| compound | symmetry | case | method | remark | surface energy [J/m2] |
|---|---|---|---|---|---|
| disodium peroxide (Na2O2) | P-62m | (11-20)-oriented surface | r2SCAN meta-GGA | - | 0.63 |
| TlCrO3 | Pnma | (100) surface | r2SCAN meta-GGA | - | 1.36 |
| Fe5Ni7 (312) surface | C2/m | - | r2SCAN meta-GGA | - | 2.18 |
| Ti8O13 (001) surface | C2/m | - | r2SCAN meta-GGA | - | 0.89 |
| Zn2VO4 | P4122 | (110) surface | r2SCAN meta-GGA | - | 0.99 |
| NaCuS2 (101) surface | P2_1/c | - | r2SCAN+rVV10 | - | 0.52 |
| Ni3Rh4 | I4/mmm | (105) surface | r2SCAN meta-GGA | - | 2.15 |
| tetragonal hafnium(IV) oxide (201) surface | - | - | r2SCAN+rVV10 | - | 1.65 |
| Y3ZnIn2 | P-3m1 | (01-12) surface | r2SCAN meta-GGA | - | 1.09 |
| Zr3NiO (001) surface | Cmcm | NM calculation | r2SCAN meta-GGA | - | 1.87 |
| VPt8 (110) surface | I4/mmm | - | r2SCAN meta-GGA | - | 1.87 |
| Ga2SiTe (110) surface | I-42d | - | r2SCAN meta-GGA | - | 0.68 |
| Cu2VO5 (101) surface | Pnnm | - | r2SCAN meta-GGA | - | 0.47 |
| NbZn2 Laves phase (11-23) surface | - | - | r2SCAN meta-GGA | - | 2.15 |
| cubic RbSrCl3 (100) surface | - | - | r2SCAN+rVV10 | - | 0.24 |
| LiAlGeS4 (301) surface | I-4 | - | r2SCAN meta-GGA | - | 0.61 |
| CaBePH | P3m1 | (01-12) surface | r2SCAN meta-GGA | - | 0.96 |
| FeCrO3 (01-12) surface | R-3 | - | r2SCAN meta-GGA | - | 1.42 |
| Tl4SeI2 (110) surface | Cmce | - | r2SCAN+rVV10 | perhaps lowered by a distortion | 0.14 |
| EuPdHg2 (010) surface | Cmcm | - | r2SCAN+rVV10 | - | 0.95 |
| Li3RhAl4 | I4/mmm | (102) surface | r2SCAN meta-GGA | - | 1.16 |
| Ca5Ac2 | I4/mmm | (110) surface | r2SCAN meta-GGA | - | 0.55 |
| Hf3ZrO8 | P1 | (11-1) surface | r2SCAN meta-GGA | - | 1.44 |
| magnesium tetraphosphide (MgP4) | P2_1/c | (100)-oriented surface | r2SCAN meta-GGA | may be polar | 1.36 |
| Si2BP (112) surface | I-42d | - | r2SCAN+rVV10 | - | 1.83 |
| Ti2MoC2 | C2/m | (010) surface | r2SCAN meta-GGA | - | 1.93 |
| HgZn2Te3 (33-1) surface | Cc | - | r2SCAN+rVV10 | - | 0.37 |
| MgTa3Ru4 (010) surface | Pmmm | - | r2SCAN meta-GGA | - | 2.35 |
| FePd4Pt5 (010) surface | Cmmm | - | r2SCAN meta-GGA | - | 1.74 |
| cubic strontium dichloride (331) surface | - | - | r2SCAN meta-GGA | - | 0.29 |
| Mn2Co3Al (01-11) surface | P-3m1 | - | r2SCAN meta-GGA | - | 2.19 |
| Cu2Al2Se3S (11-1) surface | C2 | - | r2SCAN+rVV10 | - | 0.65 |